{"compound": "Hf₀.₅Zr₀.₅O₂:Ca (Pca2₁, 6.25% cation-site substitution, 3.12% of O sites vacant for charge balance)", "system": "Hf₁₅Zr₁₅Ca₂O₆₂ SQS supercell, one configuration, matched to the polar phase's (001) plane at 0% biaxial strain, own lowest-energy orientation", "method": "r2SCAN+rVV10", "mean Bader charge of Ca [e]": 1.58, "mean Bader charge of Hf [e]": 2.72, "mean Bader charge of Zr [e]": 2.68, "mean Bader charge of O [e]": -1.36}